| compound | space group | functional | shear modulus [GPa] | Young's modulus of elasticity [GPa] |
|---|---|---|---|---|
| monoclinic MgZrAu4 intermetallic | C2/m, monoclinic | r²SCAN | 44 | 119 |
| cubic Ta3Zn3N (tantalum zinc nitride) | Fd-3m, cubic | r²SCAN | 120 | 301 |
| tetragonal Zr2MoN2 (zirconium molybdenum nitride) | P4/nmm, tetragonal | r²SCAN | 155 | 388 |
| rhombohedral Sc3SiTe2 | R-3m, rhombohedral | r²SCAN | 44 | 109 |
| orthorhombic Y3RhGa3 intermetallic | Cmcm, orthorhombic | r²SCAN | 46 | 115 |
| triclinic Sr7Cu16VO24 (strontium copper vanadium oxide) | P1, triclinic | r2SCAN+U | 41 | 108 |
| orthorhombic TiPdAu2 intermetallic | Pmmn, orthorhombic | r²SCAN | 59 | 160 |
| LiSr3RuO6 | R-3c | r²SCAN | 57 | 144 |
| monoclinic GeO6Si2 | C2/c, monoclinic | r²SCAN | 25 | 57 |
| cubic ordered Ba0.5Sr0.5NbO3 | Fm-3m, cubic | r²SCAN | 96 | 246 |
| Zr7N8 | C2/m | r2SCAN+rVV10 | 161 | 395 |
| Pt3SnBi5 | P31m | r²SCAN | 20 | 53 |
| AsCNb2 MAX phase | P6_3/mmc, hexagonal | r²SCAN | 131 | 327 |
| tetragonal Fe2Co intermetallic | I4/mmm, tetragonal | r²SCAN | 105 | 268 |
| tetragonal Y4HfN4 (yttrium hafnium nitride) | I4/m, tetragonal | r²SCAN | 88 | 219 |
| CuAl35As36 | P-3m1 | r²SCAN | 36 | 96 |